When the H interstitial near the interfaces of a Hf0.5Zr0.5O2/SiO2/Si(001) gate stack (d = 1.7 Å into a-SiO2 from the first SiO2/Hf0.5Zr0.5O2 interface (interface 2), 1×O in the +1 state, 2×Hf in the -1 state) is calculated with r²SCAN (remark: one site in one model; one charge is only metastable; the same calculation in HSE06 missed its lab check), the E_t − E_v (+1/0), Si is 2.33 eV.
We ran HSE06 on interstitial H near the interface of SiO2 on Si(110) (3.0 Å into the amorphous SiO2 from interface 2, bonded to 1 O at charge +1, bonded to 1 Si at charge -1) (remark: one site in one model; one charge is only metastable; its rebonding leaves an atom further out short of a bond; the H stays a proton, with its electrons on the stack's own atoms; this method missed its lab check) and found that its E_t − E_v (+1/0), Si is 1.49 eV, its trap depth below the Si conduction band, +1/0 transition is -0.36 eV, its (+1/0) charge transition level above the VBM of amorphous SiO2 is 5.08 eV and its E_C − E_t (+1/0, a-SiO2) is 2.39 eV.
When near-interfacial V_N (F added) in Si2N2O/Si(001) (distance from interface 1 into the Si: 0.2 Å) is calculated with HISS (remark: one site in one model; a metastable level in HSE06; the same calculation in HSE06 missed its lab check), the E_t − E_v (+2/+1), Si is 0.23 eV and the E_t − E_v (+1/0), Si is 0.19 eV.
When interstitial O near the interface of HfO2 on Si(001) (0.9 Å into the Si from interface 2, the lower (001) face of Si against HfO2, bonded to 2 Si at charge 0, bonded to 2 Si at charge -2) is calculated with HSE06 (remark: one site in one model; one charge is only metastable; the defect moves or rebonds away from this site; this method missed its lab check), the E_t − E_v (0/-2), Si is 1.53 eV, the trap depth below the Si conduction band, 0/-2 transition is -0.41 eV, the (0/-2) charge transition level above the VBM of amorphous HfO2 is 4.39 eV and the E_C − E_t (0/-2, a-HfO2) is 1.16 eV.
We ran HSE06 on a silicon vacancy (V_Si) in the vicinity of the Si(001)-Si3N4 interface (distance from interface 1 into the Si: 1.2 Å) (remark: one site in one model; includes a wider rearrangement of the stack; the carrier is trapped on other atoms nearby; its rebonding leaves an atom further out short of a bond; this method missed its lab check) and found that its E_t − E_v (0/-1), Si is 0.56 eV.